DFT results

B2GP-PLYP-D3(BJ)//ωB97X-D3(BJ) gives the gas-phase dissociative electron attachment e⁻ + GaMe2(CH2SiMe3) → GaMe2⁻ + CH2SiMe3 (remark: not checked against measurements) a thermodynamic threshold energy at 0 K of 2.38 eV.
scalar-relativistic LDA gives an isolated pair of neutral He and Ag atoms (lowest electronic state found, head-on collision, by centre-of-mass energy) (remark: not checked against measurements) a minimum approach distance at an energy of 1000 eV of 0.2752 Å and a minimum approach distance at an energy of 3000 eV of 0.1552 Å.
r2SCAN-D4//ωB97X-D3(BJ) gives the gas-phase dissociative ionization e⁻ + Bi(OMe)2 → Bi(OMe) + OCH3⁺ (rearranged) + 2 e⁻ (remark: not checked against measurements) a thermodynamic threshold energy at 0 K of 9.51 eV.
PBEsol on r2SCAN+rVV10 geometries predicts that anatase-phase TiO2 in which 1 Ga and 1 Sb replace Ti atoms in a cell of 8 formula units (lowest-energy config. found, stress = 0, SG P-42m, ideal anatase axes, a ≤ b) (remark: not checked against measurements) has a site-averaged aa component of the Ti Born effective charge tensor of 6.44 e, a bb component of the Born effective charge tensor averaged over Ti sites of 6.44 e, a mean Ti Born charge Z* parallel to the c axis of 5.28 e, a site-averaged aa component of the Ga Born effective charge tensor of 3.47 e, a bb component of the Born effective charge tensor averaged over Ga sites of 3.47 e and a mean Ga Born charge Z* parallel to the c axis of 3.99 e.
transition-state theory on r2SCAN+rVV10 gives MoCl5 adsorbed on a full inhibitor layer of HCOOH (bound by HCOOH + OH* → CHO2* + H2O; 4.5 per nm²) on non-crystalline Al2O3 with 7.2 surface OH groups per square nanometer (in-plane cell area 1.11 nm², pressure of the gas 10 Pa) (remark: not checked against measurements; one patch of a glass that a learned potential made; the slab has a lower form; with estimated vibrations) a log10(θ) at adsorption-desorption equilibrium for the intact molecule, 400 °C, reactions ignored of -4.5.
transition-state theory on rev-vdW-DF2//r2SCAN+rVV10 predicts that the reaction SiHCl(g) → SiHCl* (addition to dangling bonds; the Si atom bridges the two sites) at the two atoms of one dimer (bare Ge and bare Ge) on otherwise H-passivated Si(001)-2×1 surface (2.36 nm² simulation cell) (remark: r2SCAN+rVV10 missed its lab check on barriers; a barrierless path may exist) has a log10 k (s⁻¹) for barrier crossing from the adsorbed state, 400 °C of 11.7, a log10 k (s⁻¹) for barrier crossing from the adsorbed state, 600 °C of 11.9, a log10 k (s⁻¹) for barrier crossing from the adsorbed state, 800 °C of 12.0 and a log10 k (s⁻¹) for barrier crossing from the adsorbed state, 1000 °C of 12.1.
rev-vdW-DF2 predicts that CH2CH adsorbed on Mo(321) (remark: this method missed its lab check; some starts fell apart, so it may be short-lived) has a formation energy ΔEf with respect to gaseous CH4 and H2 of 0.82 eV.
r2SCAN predicts that LiRhIn2 (Fm-3m, no. 225) (remark: not checked against measurements) has a Li s-orbital share of the PDOS at EF of 1 %, a PDOS_Li-p(EF)/ΣPDOS(EF) of 1 %, a Rh s-orbital share of the PDOS at EF of 2 %, a PDOS_Rh-p(EF)/ΣPDOS(EF) of 2 %, a percentage Rh d character of the projected density of states at the Fermi level of 39 % and an In s-orbital share of the PDOS at EF of 6 %.
PBEsol + Boltzmann transport with electron-phonon scattering predicts that full-Heusler ScNi2Sn (remark: the same calculation in r2SCAN missed its lab check) has a phonon-limited electrical resistivity at 295 K of 40.3 μΩ-cm and an electron mean free path λ at 295 K, from the ρλ product and the phonon-limited resistivity of 3.05 nm.
HSE06 on r2SCAN geometries gives an O atom (bonded to 2 Ga and 1 Zn at 1.82 to 2.12 Å) in amorphous gallium zinc oxide with an atomic Ga:Zn ratio of 5:1 (no defects, quench #1) (remark: such values missed their lab check; a learned potential made the glass) a C_Q (e²qQ/h) of ¹⁷O of 5.47 MHz.
r2SCAN+rVV10//PBE0-D3(BJ) predicts that the gas-phase reaction CH3CH(CH3)NCHCHO → CH3CHCH2 + NHCHCHO (remark: not checked against measurements) has a molar enthalpy of reaction at 298 K of 106.1 kJ/mol.
HSE06 on r2SCAN geometries gives a Ga atom (bonded to 4 O at 1.81 to 1.88 Å) in a-InGaZnO4 (low density, 4.75 g/cc) (no defects, quench #5) (remark: such values missed their lab check; a learned potential made the glass) a ⁷¹Ga quadrupolar coupling constant C_Q of 17.5 MHz.